When Lu1 O7 Sc1 Si2 (space group C2) (-2.25% [100] uniaxial strain) is calculated with HSE06, the calculated lowest direct band-gap energy E_dir is 6.739 eV. We ran HSE06@PBE on Al1 As3 Ga3 P1 (space group Amm2) and found that its calculated lowest direct band-gap energy E_dir is 1.716 eV.